Formula, System, Method, Remark, Result
gaseous Rh(thd), "name: (2,2,6,6-tetramethyl-3,5-heptanedionato)rhodium", PBE0-D3(BJ)//ωB97X-D3(BJ), not checked against measurements; a ground state's spin is unsure, vertical ionization energy 6.74 eV; adiabatic ionization energy 6.62 eV; vertical electron affinity (VEA) 0.56 eV; electron affinity (adiabatic) 0.70 eV; vertical detachment energy of the anion 0.81 eV
bilayer of α-In2Se3 (fourfold side up) on α-In2Se3 (fourfold side down) midway between AbBcA BaCcB and AbBcA CbAaC stacking, "in-plane lattice strained -1% along both axes, site letters run upward, cations lowercase and anions uppercase", DFT (LDA), "not checked against measurements; a layer's own planes slip at some shifts, so it may keep its form only by symmetry", E − E(AbBcA BaCcB) 23.21 meV per unit cell; van der Waals gap (distance between facing atomic planes) 2.964 Å
borophosphosilicate glass with three B and two P to 14 Si (modelled as Si28B6P4O75), "one NO molecule, at one cell's bottleneck, in a ring of 5 Si, 1 B, 1 P and 7 O atoms, centred 1.95 Å from the nearest atom of the undisturbed glass, closest contact N to O 2.36 Å", transition-state theory on r²SCAN+rVV10, not checked against measurements; the glass is a bond-switching model; the search can miss sites where the gas takes an electron or reacts; uncertain by an order of magnitude or more; a real film may be far more permeable, base-10 logarithm of the gas permeability of that cell in mol/(m·s·Pa) at 25 °C in the dilute limit -24.0; base-10 logarithm of the gas permeability of that cell in mol/(m·s·Pa) at 200 °C in the dilute limit -20.7; base-10 logarithm of the gas permeability of that cell in mol/(m·s·Pa) at 400 °C in the dilute limit -19.0; base-10 logarithm of the gas permeability of that cell in mol/(m·s·Pa) at 900 °C in the dilute limit -17.1
reaction Ru(CH3C(CH2)C(CH2)CH2)* → Ru* + CH3C(CH2)C(CH2)CH2* on Ru/Si-terminated CsCl-type RuSi(110), -, r²SCAN+rVV10//rev-vdW-DF2, the same calculation in rev-vdW-DF2 missed its lab check; a much lower path may exist; DFT didn't follow the whole path, transition-state energy relative to the adsorbed reactant 3.13 eV
amorphous In-Ga-Zn-O (In:Ga:Zn = 4:2:3), "O atom (bonded to 1 Ga and 3 Zn; 3.77 Å from the defect) at interstitial H (charge -1; as a hydroxyl; nearest metals Ga at 2.4 Å, Zn at 2.6 Å, Zn at 2.8 Å, In at 2.9 Å and Ga at 3.0 Å)", DFT-r2SCAN, "such values missed their lab check; a learned potential made the glass; metals trap two of the electrons, and in HSE06 such forms are almost never as stable as charge +1; the sign means little, as η is near 1", NQCC C_Q for ¹⁷O -3.34 MHz; η (EFG) 0.98
O + F system (two neutral atoms in free space), "collision: head-on, energy: CM frame, electronic state: lowest found", scalar-relativistic CCSD(T), not checked against measurements; the basis may hold a barely bound electron too tightly, distance of closest approach at 30 eV 0.767 Å
m-HfO2, "Au_{Hf} defect, net spin moment: 1 μB for charge -2, 0 μB for charge -3", HISS, it has rearranged away from the named sites; this method missed its lab check, ε(−2/−3) − E_v 4.33 eV; E_c − ε(−2/−3) 2.24 eV
aluminum nitride AlN, "P_{Al} defect, q = +2, without phonon-carrier scattering, orientational average", HSE06 (partly with r²SCAN force constants) + T-matrix and Boltzmann transport, the same calculation in r2SCAN missed its lab check on dopants that give free carriers; the defect's scattering is probably a little low, "lattice thermal conductivity at 300 K for a defect concentration of 1 × 10¹⁷ cm⁻³ 340 W/(m K); phonon thermal conductivity at 300 K and a defect density of 1 × 10¹⁸ cm⁻³ 339 W/(m K); κ_lat(300 K) at a defect concentration of 1×10¹⁹ cm⁻³ 327 W/(m K); lattice thermal conductivity at 300 K for a defect concentration of 1 × 10²⁰ cm⁻³ 257 W/(m K); k_L (300 K, defect conc. 1e21 cm⁻³) 137 W/(m K)"
amorphous In-Ga-Zn-O (In:Ga:Zn = 5:1:3), "O atom (bonded to 1 In, 1 Ga and 2 Zn; 2.55 Å from the defect) at an O vacancy holding one H (charge +1; as H on metal; the missing O was bonded to 3 In and 1 Ga; nearest metals Ga at 1.8 Å, In at 2.2 Å, In at 2.3 Å, In at 2.3 Å and In at 3.4 Å)", DFT-r2SCAN, such values missed their lab check; a learned potential made the glass, NQCC C_Q for ¹⁷O 2.78 MHz; η (EFG) 0.67
(0001) face of 4H-SiC with one hydrogen atom bonded to every surface silicon atom, "etch step (*C)3SiH + HF(g) + HF(g) → (*C)3SiF + HF(g) + H2(g) (HF replacing H, with a second HF as the proton's relay), periodic slab with a lateral area of 0.98 nm²", HSE06-D3(BJ)//r²SCAN+rVV10 with a CCSD(T) cluster correction, not checked against measurements; on the hexagonally stacked one of this polytype's two terraces, combined adsorption energy E_ads of both molecules in the pre-reaction complex (negative if favourable) -0.37 eV; reaction energy from separated reactants to separated products -1.28 eV; energy of reaction from infinitely separated reactants to surface-bound products prior to desorption -1.54 eV; energy change on desorption of both gaseous product molecules 0.26 eV
SiH3(NEt2) adsorbed on bare Ru(0001), "coverage 0.99 per nm², reacted: split into SiC4H10N (on Ru) and 3 × H (on Ru), 2 Si-H and 1 C-H bonds opened", vdW-DF2, the same calculation in r2SCAN+rVV10 missed its lab check, E_ads for reactive adsorption from the gas phase (negative if exothermic) -1.64 eV
cyclo[CH2CH2CH2CH2CH2] in the adsorbed state on the silicon-terminated (10-11) facet of the hexagonal polymorph of MoSi2, -, rev-vdW-DF2, -, ΔZPE_ads 0 eV; net Bader charge of the adsorbate -0.05 e; ΔΦ upon adsorption (1 adsorbate per 1.07 nm²) -0.17 eV; maximum harmonic vibrational wavenumber of the adsorbate 2994 cm-1
amorphous SiO2 with 4.1 OH per 100 Å² of surface, "HfCl4 adsorbed on a full inhibitor layer of butyl(dimethylamino)dimethylsilane (bound by SiMe2(nBu)(NMe2) + H* → SiC6H15* + C2H7N; 2.1 per nm²), lateral cell area: 1.45 nm²", transition-state theory on HSE06-D3(BJ)//r²SCAN+rVV10, not checked against measurements; one patch of a glass that a learned potential made; the slab has a lower form; with estimated vibrations, Arrhenius activation energy of molecular desorption at 250 °C 0.94 eV; log10 of the molecular desorption rate constant in s⁻¹ at 150 °C 6.1; log10 of the molecular desorption rate constant in s⁻¹ at 250 °C 8.3; log10 of the molecular desorption rate constant in s⁻¹ at 350 °C 9.7
otherwise H-covered GaN(0001), "reaction NH2* + H* → NH3(g) (recombinative desorption) at two neighbouring top atoms (B-NH2 and Ga-H), H on three top atoms in four, 1.05 nm² cell", RPBE//r²SCAN+rVV10, not checked against measurements; the reference surface relaxed to a lower form, E_rxn to fully separated products 1.23 eV; reaction energy with products still adsorbed 0.74 eV; ΔE_des of the gaseous product 0.49 eV
dissociation of [Pd(OH)5(H2O)]⁻ into [Pd(OH)6]²⁻ and H⁺ in water, -, ωB97M-V/SMD//B3LYP-D4 with 12 explicit outer waters plus a DLPNO-CCSD(T) correction found without them, the same calculation in ωB97M-V/SMD missed its lab check; the method's mean absolute error on like measurements is 1.9 log units, acid dissociation constant (pKa) at 25 °C 8.8
(110) surface of molybdenum with a 2×1 superstructure of oxygen in threefold hollows at half-monolayer coverage, "surface Mo atom (bonded to 2 O and 10 Mo, and to F of the adsorbate; 1.2 Å below the adsorbate-free surface's top heavy atom; one of 2 alike) beside reacted MoF6 (split into F4Mo (on Mo and O) and 2 × F (on Mo)), adsorbed at a surface density of 0.89 × 10¹⁴ per cm²", r²SCAN on r²SCAN+rVV10 geometries, other products may be lower, ground-state q_Bader(Mo) 0.59 e; Bader charge of Mo with the core hole (hole charge included) 0.15 e; spread of the Mo 3d5/2 initial-state shifts across like atoms (highest minus lowest) 0.06 eV